Simulation summary

Al (Fm-3m, cubic), (111) cleavage with Ir replacing Al atoms at the fracture plane, 3.63 Ir per nm² or 1 per 4 primitive cells of the plane, neutral cell, cut between atomic planes 2.30 Å apart by r2SCAN (remark: not checked against measurements) => relaxed work of separation (both faces together) 2.02 J/m²